Calculated properties

According to r²SCAN, GeSi2N2(100) surface [Cmc21] (remark: may be polar) has an E_surf of 2.08 J/m².
At the r2SCAN+rVV10 level, SrAs(10-12) surface [P-62m] shows an E_surf of 0.87 J/m².
At the r²SCAN level, CrMnCo4GaSn(001) surface [P4/mmm] shows an E_surf of 2.13 J/m².
At the r²SCAN level, Mo5IrB4(121) surface [P4/m] shows an E_surf of 2.65 J/m².
At the r²SCAN level, α-GeS(001) surface shows an E_surf of 0.20 J/m².
According to r²SCAN, the (101) surface of beta-cristobalite-type GeO2 [I-42d] (remark: may be polar) has an E_surf of 2.05 J/m².
At the r2SCAN+rVV10 level, PbSn3Te4(110) surface [Pm-3m] shows an E_surf of 0.40 J/m².
At the r²SCAN level, the (100) surface of TlSbP2S6 [P21] shows an E_surf of 0.13 J/m².
At the r2SCAN+rVV10 level, VS3(102) surface [P21/m] (remark: may be polar) shows an E_surf of 0.44 J/m².
At the r²SCAN level, Mg2Ti3O8(101) surface [P-1] shows an E_surf of 1.03 J/m².
At the r2SCAN+rVV10 level, WSbI(11-20) surface [P63mc] shows an E_surf of 0.28 J/m².
At the r2SCAN+rVV10 level, Ag2AuTaTe4(100) surface [P-42m] shows an E_surf of 0.41 J/m².
According to r²SCAN, MgAl2O4(10-10) surface [R-3] has an E_surf of 1.51 J/m². Experiment gives MgAl2O4 (spinel, Fd-3m) a mean surface energy of 1.8 J/m² (surface enthalpy, average over faces, derived indirectly, oxide melt solution calorimetry).
At the r²SCAN level, Sc3AlB(110) surface [Pm-3m] shows an E_surf of 1.52 J/m².
According to r²SCAN, CaB2(10-11) surface [P6/mmm] has an E_surf of 0.87 J/m².
At the r²SCAN level, the (331) surface of ScMgZn2 [Fm-3m] shows an E_surf of 1.38 J/m².
At the r2SCAN+rVV10 level, chalcopyrite ZnSiAs2(101) surface shows an E_surf of 0.99 J/m².
According to r2SCAN+rVV10, LiBe2InTe4(110) surface [I-4] (remark: perhaps lowered by a distortion) has an E_surf of 0.71 J/m².
According to r²SCAN, the (201) surface of Ni14GaAs [P4/mmm] has an E_surf of 2.02 J/m².
At the r²SCAN level, CsLiGa2S2Cl4(01-11) surface [P31] shows an E_surf of 0.28 J/m².
At the r²SCAN level, Ba2HgF6(11-21) surface [P-3m1] shows an E_surf of 0.33 J/m².
At the r²SCAN level, Cr4Al(10-14) surface [R-3m] shows an E_surf of 2.25 J/m².
At the r²SCAN level, Sr7Sn3O2(010) surface [Cmmm] shows an E_surf of 0.37 J/m².
At the r2SCAN+rVV10 level, stannite Cu2HgSiTe4(001) surface [I-42m] shows an E_surf of 0.45 J/m².
According to r²SCAN, Si5As2(010) surface [Cmcm] has an E_surf of 0.77 J/m².
At the r²SCAN level, VW3(111) surface [Pm-3n] shows an E_surf of 3.60 J/m².
According to r²SCAN, the (100) surface of NaGdTaNbO7 [Imma] has an E_surf of 1.28 J/m².
According to r²SCAN, HoPt7Ge2(118) surface [I4/mmm] has an E_surf of 1.52 J/m².
At the r2SCAN+rVV10 level, Li4BaSe3(0001) surface [R-3m] shows an E_surf of 0.43 J/m².
At the r²SCAN level, orthorhombic-I ZrO2(111) surface shows an E_surf of 1.49 J/m². In the lab, ZrO2 (monoclinic, P21/c) shows a mean surface energy of 3.4 J/m² (surface enthalpy, anhydrous surface, averaged over facets, calorimetry on nanoparticles).
According to r²SCAN, Cu2B2TeSe3(100) surface [P21] has an E_surf of 0.21 J/m².
According to r²SCAN, La3InPo6(110) surface [Cmc21] has an E_surf of 0.33 J/m².